Computed values

1. tetragonal LiZrPt2 [No. 123]: MACE-MPA-0 (machine-learned potential) frequency of the lowest Γ-point optical mode (negative values denote imaginary frequencies) 89.49 cm-1
2. trigonal TiW2CrCo8 [No. 156]: MACE-MPA-0 (machine-learned potential) frequency of the lowest Γ-point optical mode (negative values denote imaginary frequencies) 55.90 cm-1
3. monoclinic Ni3Ag2Al [No. 12]: EAM (force field) frequency of the lowest Γ-point optical mode (negative values denote imaginary frequencies) 86.06 cm-1
4. orthorhombic Nb3VO8F4 [No. 25]: PET-MAD-S 1.6 (machine-learned potential) frequency of the lowest Γ-point optical mode (negative values denote imaginary frequencies) -222.7 cm-1
5. cubic calcium titanium sulfide [No. 221]: DFT (LDA) frequency of the lowest Γ-point optical mode (negative values denote imaginary frequencies) -95.18 cm-1
6. orthorhombic Na2FeC5N6H4O3 [No. 58], ε_biax = -2% in the (001) plane: DFT (r2SCAN) frequency of the lowest Γ-point optical mode (negative values denote imaginary frequencies) 17.59 cm-1
7. trigonal Cd2Cu4S5Se [No. 156]: PET-OMat-S (machine-learned potential) frequency of the lowest Γ-point optical mode (negative values denote imaginary frequencies) 24.40 cm-1
8. Pt3AgNi4 [P2/m]: EAM (force field) frequency of the lowest Γ-point optical mode (negative values denote imaginary frequencies) 64.60 cm-1
9. monoclinic MgLaAu2Zn2 [No. 12]: DFT (PBEsol) (remark: doubtful: it relaxed to a cell whose proportions differ from the given one's by over 8%) frequency of the lowest Γ-point optical mode (negative values denote imaginary frequencies) 58.28 cm-1
10. cubic Ti6Ga2N [No. 225]: MACE-MPA-0 (machine-learned potential) frequency of the lowest Γ-point optical mode (negative values denote imaginary frequencies) 107.9 cm-1
11. monoclinic C18H8N4O2 [No. 12], under 2 GPa pressure: MACE-MPA-0+D3(BJ) (machine-learned potential) frequency of the lowest Γ-point optical mode (negative values denote imaginary frequencies) 53.11 cm-1
12. Na2LaInSe4 [P2/m]: PET-MAD-S 1.6 (machine-learned potential) frequency of the lowest Γ-point optical mode (negative values denote imaginary frequencies) 56.91 cm-1
13. rhombohedral AsNi2GaO6 [No. 146]: MACE-MPA-0 (machine-learned potential) frequency of the lowest Γ-point optical mode (negative values denote imaginary frequencies) 160.7 cm-1
14. tetragonal Mn5Ga2Al [No. 139]: rVV10 (remark: not the ground state) frequency of the lowest Γ-point optical mode (negative values denote imaginary frequencies) 156.9 cm-1
15. tetragonal YBa2Au3O6 [No. 123]: MACE-MPA-0 (machine-learned potential) frequency of the lowest Γ-point optical mode (negative values denote imaginary frequencies) -46.17 cm-1
16. orthorhombic VMnIrNi [No. 47]: DFT (r2SCAN) (remark: doubtful) frequency of the lowest Γ-point optical mode (negative values denote imaginary frequencies) 155.3 cm-1
17. rhombohedral MgSc4Ag2Zn [No. 166]: PET-OMat-S (machine-learned potential) frequency of the lowest Γ-point optical mode (negative values denote imaginary frequencies) 66.55 cm-1
18. K2PdCd2Cl8 [C2/m]: DFT (PBEsol) frequency of the lowest Γ-point optical mode (negative values denote imaginary frequencies) -67.07 cm-1
19. monoclinic LaIn2BiTe4 [No. 10]: DFT (PBEsol) frequency of the lowest Γ-point optical mode (negative values denote imaginary frequencies) 20.75 cm-1
20. rhombohedral Sc6MoO12 [No. 148]: PET-OMat-S (machine-learned potential) frequency of the lowest Γ-point optical mode (negative values denote imaginary frequencies) 129.8 cm-1
21. tetragonal RbMg4Bi3 [No. 123]: r2SCAN+D4 frequency of the lowest Γ-point optical mode (negative values denote imaginary frequencies) 43.47 cm-1
22. tetragonal V8Pt [No. 139]: SevenNet-l3i5 (machine-learned potential) frequency of the lowest Γ-point optical mode (negative values denote imaginary frequencies) 78.79 cm-1
23. triclinic In4Hf2WO12 [No. 1]: PET-MAD-S 1.6 (machine-learned potential) frequency of the lowest Γ-point optical mode (negative values denote imaginary frequencies) 101.2 cm-1
24. cubic WCo12 [No. 204]: SevenNet-l3i5 (machine-learned potential) frequency of the lowest Γ-point optical mode (negative values denote imaginary frequencies) 85.60 cm-1